Task: estimate the LDA result for InGaN2 (P3m1) (+1.5% biaxial strain in the (0001) plane).
Answer: ε⊥ (normal to the (0001) plane) -0.922 %

Q: What does PBEsol give for WCu (R-3m)?
A: The average volume per atom is 13.9 Å3/atom.

Q: What does SevenNet-l3i5 (machine-learned potential) give for Ba2TiPbO6 (Amm2)?
A: The formation energy per atom is -2.39 eV/atom.

Task: estimate the AM05 result for MnPtCo2Ni4 (Pmm2) (on the lattice of MnFeCo2Ni4).
Answer: net spin moment 0.70 μB/atom